polar orthorhombic (Pca21) HfO2 with Zr on 75% of the cation sites, with the dopants filling adjacent cation planes in turn, normal to the polar phase's b axis, stress-free, Zr24Hf8O64 cell by DFT (LDA) => lattice constant a 5.205 Å, lattice constant b 5.007 Å, lattice constant c 5.022 Å
(112) slab of tetragonal WSi2 with one Hf atom substituted at the W site 3.1 Å below its Si-terminated surface by rev-vdW-DF2 => height of Hf above the clean surface's top atoms -2.95 Å, displacement of Hf from the lattice site 0.19 Å, distance from Hf to the nearest Si 2.69 Å, distance from Hf to the nearest W 3.08 Å, Bader charge of Hf 1.22 e, largest displacement of a host atom 0.70 Å
splitting of surface-bound MoF6 into surface-bound MoF5 and one fluorine adatom on the (001) face of beta-Mo2N terminated by molybdenum and nitrogen by r2SCAN+rVV10//rev-vdW-DF2 (remark: this method puts whole depositions too far uphill; may include the slab's own magnetism) => reaction energy (each species adsorbed separately) -2.28 eV
bare Si(100) in the p(2×2) buckled-dimer reconstruction, I atom (bonded to Si of the surface) of reacted HI (split into I (on Si) and H (on Si)), coverage 0.85 per nm² by PBEsol ΔSCF on r2SCAN+rVV10 geometries (remark: not checked against measurements; other products may be lower) => core-level I 3d5/2 binding-energy shift (relative to I bonded to H in gaseous HI) -3.03 eV
oxidation of the Si–Ge bond in the SiGe cluster model SiH2(OH)-GeH3 by H2O2 in aqueous solution, 3 further explicit waters, etchant at 1 mol/L, multistep oxidation by ωB97M-V/C-PCM//B3LYP-D4 (remark: this method missed its lab check; ωB97M-V's barriers for Ge and SiGe are far above those from measured etch rates) => Gibbs energy barrier at 25 °C (largest rise from the reactants or any minimum reached first) 88.3 kJ/mol, log10 of the Eyring rate per bond in s⁻¹ (25 °C, 1 mol/L of etchant) -2.7
adlayer of tmm on Ru(0001), 1.02 nm² cell, tmm: trimethylenemethane by rev-vdW-DF2 (remark: a forced packing, past saturation; lies above a mixture of thinner and denser layers in rev-vdW-DF2) => mean formation energy per adsorbate (4.9 per nm², against CH4(g) and H2(g)) 3.75 eV
ionizing collision of an electron with a free CH2FCHF molecule producing C2H3F + F⁺ + 2e, parent molecule: 1,2-difluoroethyl radical by PBE0-D3(BJ)//ωB97X-D3(BJ) (remark: not checked against measurements) => thermochemical threshold energy at 0 K 19.52 eV
a-TiO2 slab with 4.1 surface OH per nm², reaction [C2H3O2]* + Ru(tmm)(CO)3 → [C2H3O2]Ru(tmm)(CO)2* + CO (Ru(tmm)(CO)3 = tricarbonyl(trimethylenemethane)ruthenium) at a full inhibitor layer of acetic acid (bound by AcOH + OH* → C2H3O2* + H2O; 4.1 per nm²), 1.46 nm² cell by HSE06-D3(BJ)//r2SCAN+rVV10 (remark: not checked against measurements; one patch of a glass that a learned potential made) => reaction energy (from the separated reactants to the adsorbed products) 0.66 eV, reaction energy (from the separated reactants to the separated products) 0.93 eV
amorphous Si2N2O slab bearing NH2 (1.7 nm⁻²), OH (3.4 nm⁻²) and NH (3.4 nm⁻²), reaction O-H* + SiH3Me → O-SiH2Me* + H2 (SiH3Me = methylsilane), 1.18 nm² cell by HSE06-D3(BJ)//r2SCAN+rVV10 (remark: not checked against measurements; its edge-sharing tetrahedra may be unusually reactive; one patch of a glass that a learned potential made; the slab has a lower form) => reaction energy (from the separated reactants to the separated products) -1.12 eV
F–W pair (neutral atoms, isolated), lowest electronic state found, relative to the separate atoms by scalar-relativistic Hartree-Fock (remark: not checked against measurements) => interaction energy (0.2 Å apart) 10376.8 eV, interaction energy (0.25 Å apart) 6367.8 eV, interaction energy (0.3 Å apart) 4116.4 eV, interaction energy (0.35 Å apart) 2732.2 eV, interaction energy (0.4 Å apart) 1879.5 eV, interaction energy (0.45 Å apart) 1335.5 eV
the reaction Co(iPr-amd)2(g) + 2 SiH2Cl2(g) → CoSi2(s) + 2 CH3CCH(g) + 4 CH3CN(g) + C2H4(g) + 5 H2(g) + 4 HCl(g), iPr-amd: N,N'-diisopropylacetamidinate by ωB97M(2) with measured sublimation enthalpies and rev-vdW-DF2's formation energy of the solid (remark: the same calculation in ωB97M-V missed its lab check) => reaction enthalpy at 298 K 10.53 eV
TiF4/α-Al2O3(0001) adsorption system, bare surface, coverage 0.73 per nm², intact by RPBE-D3//r2SCAN+rVV10 (remark: not checked against measurements; partly dissociated, with a bond stretched by over 18%) => adsorption energy (negative if bound) -3.60 eV
Rh (Fm-3m), Ru on Rh's site by RPBE + defect scattering theory => residual resistivity in the dilute limit 0.466 μΩ cm per at.%
gas-phase reaction SbMe3 + NH3 → SbMe2(NH2) + CH4 by ωB97M(2)//PBE0-D3(BJ) (remark: not checked against measurements; the barrier from the reactants' complex may be much higher) => activation enthalpy at 298 K (one step, from separated reactants) 198.9 kJ/mol
gaseous SbHMe2, name: hydridodimethylantimony by ωB97X-D3(BJ) => Hirshfeld charge on the Sb atom 0.24 e, Hirshfeld charge on the lone H on the central Sb -0.07 e, Hirshfeld charge on each methyl ligand -0.09 e
Ir self-adatom on Ir(100) by RPBE (remark: the same calculation in r2SCAN+rVV10 missed its lab check on metal adatoms) => adsorption energy from the free atom (negative if bound) -5.837 eV